Computed values

- BiF5Rb2 (P4mm): r²SCAN, averaged at 300 K direction-averaged hole mass 2.17 m_0
- dipotassium trisulfide (K2S3) (Cmc21): DD-r²SCANH DD-r²SCANH E_g(min. direct) − E_g(fundamental) 0.05 eV
- tungsten(VI) oxytetrabromide (WOBr4) (I4): r²SCAN+rVV10 with independent particles and r²SCAN+rVV10's gap ε_∞ (IPA) 8.06, polarization-dependent absorption edge shift 0.41 eV
- CsCuHfS3 (Cmcm): r²SCAN, of the electrons alone refraction index 2.522
- Cd2LaO6Sb (Cm): HSE formation energy -1.85 eV per atom
- AgCsHg3O4 (P-42m), temperature: 300: Boltzmann equation in PET-MAD, on a structure that the potential relaxed and DFT didn't fractional contribution of the wave-like channel to κ_ph at T = 300 K from the BTE using a machine-learning potential (MLP) 36 %, fraction of the scattering of heat-carrying phonons arising from four-phonon (4ph) processes at 300 K in a Boltzmann transport calculation with a machine learning interatomic potential (MLIP) 18 %, phonon mean-free-path at a normalised accumulated thermal conductivity of 0.5 at 300 K (Peierls–Boltzmann equation, ML interatomic potential) 4.7 nm
- BaBr2F2Sn (P4mm): r²SCAN volume 23.5 A^3/atom
- CaMg5Pd2 (Amm2): GGA-PBEsol net spin moment 0.00 μ_B/atom